Within r²SCAN+rVV10, a surface Zn atom (bonded to 3 S, and to N of the adsorbate; level with the adsorbate-free surface's top heavy atom) beside intact adsorbed SiMe3(NMe2) on bare zinc-blende ZnS(110) (coverage 0.82 per nm²) is found to have a shortest bond length Zn-S of 2.30 Å, a longest bond length Zn-S of 2.41 Å and a bond length Zn-N (to the adsorbate) of 2.14 Å.